DFT results

With r²SCAN+rVV10, we obtain for the reaction [C6H6N]* + HfCp(OMe)3 → OMe* + [C6H6N]Hf(C5H5)(OMe)2 (HfCp(OMe)3 = (cyclopentadienyl)trimethoxohafnium) at a full inhibitor layer of aniline (bound by aniline + OH* → C6H6N* + H2O; 4.2 per nm²) on amorphous HfO2 with 6.7 OH per nm² (1.19 nm² cell) (remark: not checked against measurements; one patch of a glass that a learned potential made) a ΔE‡ relative to the separated reactants of 0.88 eV, an activation barrier from the adsorbed state of 1.61 eV, an adsorbed-product state energy with respect to the isolated reactants of -0.79 eV and a ΔEr for non-interacting reactants going to non-interacting products of -0.05 eV. Calculations on the reaction O-H* + MoO2Cl2 → O-MoO2Cl* + HCl at a full inhibitor layer of acetylacetone (enol) (bound by Hacac + OH* → C5H7O2* + H2O; 2.8 per nm²) on wurtzite-structure (B4) CoO(0001) with 5.7 bridging OH per nm², standing in for the native oxide of cobalt (slab cell with a surface area of 1.40 nm²) with rev-vdW-DF2//r²SCAN+rVV10 (remark: not checked against measurements; from a constrained structure, not a true saddle; the top may be a constrained point on the way into the layer; the true top may be higher; this method nearly closes the oxide's gap) yield a ΔE‡ relative to the separated reactants of -0.61 eV, an activation barrier from the adsorbed state of 1.69 eV and an ETS(inhibited) − ETS(uninhibited), each at its best site of 0.65 eV.